Calculated properties

| formula | space group | system | functional | remark | result |
|---|---|---|---|---|---|
| 4H-SiC | P63mc | interstitial Rh, 4H polytype, charge +2, spin 1/2, about Cs symmetry, nucleus: C with 4 Si at 1.88 to 1.99 Å and 1 Rh at 2.32 Å, 2.32 Å from the atom with the most spin | r2SCAN on HSE06 geometries | - | Voronoi atomic spin population ρ 0.115 electrons |
| alpha-quartz silica | - | pair made of Sn replacing Si and interstitial Cu, lowest formation energy configuration for each q | HSE06 | not checked against measurements | ε(2+/+) − Ev 1.61 eV; dε(+2/+1)/dP, referenced to the VBM 81 meV/GPa; pressure coefficient of EC − ε(+2/+1) 24 meV/GPa |
| Ru(0001)-(2×2) with 0.25 ML of O in hcp sites | - | C atom (in C8H20N2Si; bonded to 2 H, N and C; C-N 1.47 Å, C-C 1.52 Å; one of 2 alike) of reacted SiH2(NEt2)2 (split into C8H20N2Si (on O and Ru) and 2 × H (on Ru)), adsorbate coverage of 0.57 per nm² | r2SCAN on r2SCAN+rVV10 geometries | other products may be lower | net Bader charge of the carbon atom in the ground state 0.37 e; Bader charge of C with the core hole (hole charge included) -0.74 e; number of electrons gained by the adsorbate on core-hole formation from Bader analysis, which overestimates the charge transfer 0.36 |
| reaction Ir(CH2CHCHCH2)(Cp)* → Ir(CH2CHCCH2)(Cp)* + H* on Ir(111) precovered with 1.9 (Cp) per nm² | - | 1.61 nm² surface supercell | harmonic transition-state theory on RPBE//rev-vdW-DF2 | the layer has a lower arrangement that the search missed; any barrier to entering the layer is left out; may be too fast, as any rise to the separated fragments isn't counted | log10(reaction probability per collision from the gas) at 300 °C, site blocking by the layer ignored -14.8 |
| ZrO2 (polar orthorhombic, No. 29) doped with Sc on 6.25% of cation sites and H on 3.12% of anion sites | - | stress-free, Zr30Sc2O62H2 SQS supercell, one configuration | r2SCAN | not checked against measurements | polycrystalline bulk modulus in the Hill approximation 201 GPa; G_VRH 103 GPa |
| reaction CHCHCCHCHCHCCH* + O* → CHCHCCHCHCHCC* + OH* on the Rh(100) surface | - | - | RPBE//rev-vdW-DF2 | - | reaction barrier referenced to the separately adsorbed reactants 1.28 eV |
| bare (0001) face of beta-Si3N4 | - | surface N atom (bonded to 3 Si, and to Ta of the adsorbate; level with the adsorbate-free surface's top heavy atom) beside intact adsorbed Ta(NtBu)(NEt2)3, adsorbate coverage of 0.67 per nm² | r2SCAN ΔSCF on r2SCAN+rVV10 geometries | its lab check passed, but had no case like this; the surface is metastable, as it has a lower form | EB(N 1s) (adsorbate-free surface E_vac = 0, calibrated to one experimental line) 403.35 eV; N 1s chemical shift referenced to the substrate's own N 1s line 0.72 eV; initial-state contribution to the substrate-referenced nitrogen 1s binding-energy shift 1.00 eV; N 1s XPS shift due to final-state effects, measured from the substrate's own peak -0.28 eV |
| non-crystalline Ga-Zn oxide of metal composition Ga:Zn = 5:1 | - | O atom (bonded to 2 Ga and 1 Zn; to 3 Ga and 1 Zn without the defect; 3.62 Å from the defect) at an O vacancy (charge +2; the missing O was bonded to 3 Ga; nearest metals Ga at 2.2 Å, Ga at 2.5 Å, Ga at 2.6 Å, Ga at 3.1 Å and Zn at 3.1 Å) | r2SCAN | such values missed their lab check; a learned potential made the glass | ¹⁷O quadrupolar coupling constant C_Q 3.25 MHz; quadrupole asymmetry parameter η 0.64 |
| diamond cubic silicon | - | pair made of substitutional Au and substitutional Sn, net magnetization 1 μB (q = 0), 0 μB (q = -1) | HSE06 | such barriers missed their lab check, and real ones can be far lower | classical electron-capture energy barrier from the crossing of the configuration-coordinate curves, initial charge 0 0.15 eV; Marcus barrier for electron capture in charge state 0 0.11 eV; Marcus barrier height for hole trapping at the defect with charge -1 0.70 eV |
| Pt(CH2CHCH2)2* ⟶ Pt(CH2CHCH2)(CH2CHCH)* + H* on a 5.7 nm⁻² I-precovered, Si-terminated PtSi(011) surface (b < a < c) | - | 1.58 nm² surface supercell | r2SCAN+rVV10//rev-vdW-DF2 | the same calculation in rev-vdW-DF2 missed its lab check on clean surfaces' barriers; the surface itself rearranges; the layer rearranges into a higher form than its reference, and a lower one may exist; an adsorbed state may be short-lived; only an estimate, as no saddle converged | barrier height from the adsorbed reactant to the transition state 1.05 eV |
| tantalum phosphide | I41md, #109 | free-standing (001) slab, 1.14 nm thick,, thickness: 8 atomic layers, termination: asymmetric (Ta on top), top-side adsorbate: ordered N at 9 atoms/nm², temperature: 300 K, transport axis: in-plane <100> with the higher conductance | r2SCAN | not checked against measurements | width-normalized ballistic conductance at ΔEF = -0.2 eV 8.08 G₀/nm; width-normalized ballistic conductance at ΔEF = -0.1 eV 7.30 G₀/nm; width-normalized ballistic conductance at ΔEF = +0.1 eV 4.48 G₀/nm; width-normalized ballistic conductance at ΔEF = +0.2 eV 3.70 G₀/nm |
| monoclinic hafnium oxide | P21/c, #14 | pair made of Al replacing Hf and Zr replacing Hf, charge 0, spin 1/2, about C1 symmetry, nucleus: Hf with 7 O at 2.02 to 2.29 Å, 2.29 Å from the atom with the most spin | PBEsol on HSE06 geometries | a lower, rearranged state exists; the isotropic part lacks core polarization | ¹⁷⁷Hf Fermi contact hyperfine interaction -12.4 MHz; dipolar ¹⁷⁷Hf hyperfine coupling constant T (A∥ = a_iso + 2T) -0.52 MHz |
| cubic zinc sulfide | - | antisite S on the Zn sublattice, charge 0, atom: Zn with 4 S at 2.25 to 2.37 Å, 4.5 Å from the defect | r2SCAN | - | net Bader charge on Zn in the ground state 0.93 e; Δq_Bader(Zn) relative to the pristine bulk -0.01 e |
| titanium disilicide | Cmcm, #63 | interstitial S diffusion, S replacing Si by kick-out, maximum-energy transition state for long-range migration in all three dimensions, coordination of S: 5 Si + 2 Ti, host Si shifted off lattice sites | r2SCAN | - | q_Bader(S) -1.82 e; S Bader volume 17.2 Å^3 |
| zircon (ZrSiO4) | - | vacant Zr site, charge -1, spin 1/2, about C1 symmetry, nucleus: Zr with 8 O at 1.98 to 2.38 Å, 2.38 Å from the atom with the most spin | r2SCAN on HSE06 geometries | this charge is never the stable one; the state is in doubt; the isotropic part lacks core polarization; in a test radical the isotropic part was over 25% off the all-electron value | axial hyperfine parameter b of ⁹¹Zr (defined by A∥ = a + 2b) 0.39 MHz |
| clean (10-10) surface of GaN | - | neutral Sb atom on N's site, surface cell area 1.32 nm² | HSE06-D3(BJ)//r2SCAN+rVV10 | r2SCAN+rVV10 missed its lab check; includes a rearrangement of the surface | E(layer 2) − E(layer 6) -3.22 eV; 6th-to-3rd-layer segregation energy, negative when segregation is favoured -0.61 eV |
| Si0.5Ge0.5(100) 2×1 with a single F bonded to each dimer atom | - | etch step (*Ge)(*Si)(*SiF)GeF + F(g) → (*Ge)(*Si)GeF2 + *SiF• (F• breaking the Ge-Si dimer bond, from the Ge side), at a site where one Ge atom starts bonded to F at 1.74, Si at 2.40, Si at 2.47, Ge at 2.44 Å, 1.22 nm² cell | HSE06-D3(BJ)//r2SCAN+rVV10 | this method missed its lab check on barriers; a barrierless path may exist; a lower path may exist; any barrier to the etchant's arrival is left out; its electronic state is in doubt; one random arrangement of the alloy; semilocal DFT tends to lower or remove radicals' barriers; the saddle covers only a later part of the step | activation energy from the initial state 0.13 eV; transition-state energy relative to the separated reactants -2.45 eV |
| gas-phase ligand metathesis Sn(N(CH3)2)4 + Si2H6 → SnH(N(CH3)2)3 + CH3N(CH3)SiH2SiH3 | - | - | transition-state theory with Eckart tunneling on ωB97M-V//ωB97X-D3(BJ) | not checked against measurements | common logarithm of the high-pressure limiting rate coefficient in cm³ molecule⁻¹ s⁻¹ at 100 °C -20.2; common logarithm of the high-pressure limiting rate coefficient in cm³ molecule⁻¹ s⁻¹ at 200 °C -19.1; common logarithm of the high-pressure limiting rate coefficient in cm³ molecule⁻¹ s⁻¹ at 300 °C -18.4; common logarithm of the high-pressure limiting rate coefficient in cm³ molecule⁻¹ s⁻¹ at 400 °C -17.8 |
| homogeneous gas-phase protolytic reaction between CrO2Cl2 and H2O2 producing CrO2(OOH)Cl and HCl | - | - | r2SCAN-D4//ωB97X-D3(BJ) | the same calculation in ωB97M-V missed its lab check on transition metals' reaction enthalpies | enthalpy change of the reaction at 298 K -9.3 kJ mol⁻¹ |
| adsorbed MoBr4 on tetragonal MoSi2(112) (Si termination, 8.1 Cl/nm² preadsorbed) | - | 1.24 nm² surface supercell | optB88-vdW//rev-vdW-DF2 | the same calculation in rev-vdW-DF2 missed its lab check on clean surfaces; the surface itself rearranges; it may split as it lands; the layer has a lower arrangement that the search missed; may include a further rebuilding of the surface; it binds differently on the clean surface | shift in adsorption energy vs. the clean surface (positive if weaker) 2.33 eV |
| interstitial hydrogen close to the interface between SiO2 and GaN(1-100) | - | 0.1 Å into the amorphous SiO2 from interface 1, bonded to 1 O at charge +1, bonded to 1 Si at charge -1, Fermi level at the VBM of GaN, against H2 molecules | r2SCAN | one site in one model; its depth differs with its charge; not checked against measurements | formation energy, charge state +1 -2.00 eV |
| amorphous In-Ga-Zn oxide (In:Ga:Zn = 2:3:1) | - | O atom (bonded to 1 In and 2 Ga; 3.74 Å from the defect) at an O vacancy holding two H (charge 0; as two H on metals; the missing O was bonded to 2 In and 2 Ga; nearest metals Ga at 2.2 Å, In at 2.3 Å, In at 2.4 Å, Ga at 2.5 Å and In at 3.4 Å) | LAK on r2SCAN geometries | such values missed their lab check; a learned potential made the glass | ¹⁷O quadrupolar coupling constant C_Q 5.29 MHz |
| Ge(111), with one H on each top Ge atom, after adsorbing 9.6 H per nm² | - | reaction H(g) → H(surface), 1.25 nm² cell | RPBE//r2SCAN+rVV10 | r2SCAN+rVV10 missed its lab check on metals; a rebuilt layer, which a real surface needn't reach | average reaction energy from zero to this coverage -2.05 eV |
| the reaction Mo(cyclo[CCHCHCHCH])(Cp)* → Mo(Cp)* + cyclo[CCHCHCHCH]* on Mo(111) | - | - | rev-vdW-DF2 | this method missed its lab check; an adsorbate's ring lies on the surface, and has nearly left its metal; the barrier may be far too high, as the path may not begin at the reactant's lowest pose | barrier height from the adsorbed reactant to the transition state 0.89 eV |